First-principles data

Within PBE+D3(BJ), a 2D form of Sb2Se2Te (R3m) (thickness 1 layer) is found to have a cleavage energy of 0.5 J/m².
a wurtzite aluminum phosphide(10-10) slab (film 10.0 angstroms in thickness) was studied in DFT (PBEsol), where its ionization energy equals 5.7 eV.